First-principles data

Formula; Case; Theory; Remark; Result
near-interface O vacancy with both H and F added, for a-HfO2 on a-InGa3Zn2O8; z = 0.7 Å into amorphous InGa3Zn2O8, with z = 0 at interface 1; HSE; "one site in one model; one charge is only metastable; the glass itself may hold the carrier; the passivant doesn't stay bonded at the defect; this method missed its lab check"; trap energy E_T − E_V for the +2/0 transition, with respect to the a-InGa3Zn2O8 valence band 3.16 eV
germanium on the gallium site with added hydrogen near the interface of a-Al2O3 on a-InGa3Zn2O8; z = 2.1 Å into amorphous InGa3Zn2O8, with z = 0 at interface 1; r²SCAN; "one site in one model; a metastable level in HSE06; the glass itself may hold the carrier; includes a wider rearrangement of the stack; the same calculation in HSE06 missed its lab check"; trap energy E_T − E_V for the +1/0 transition, with respect to the a-InGa3Zn2O8 valence band 1.28 eV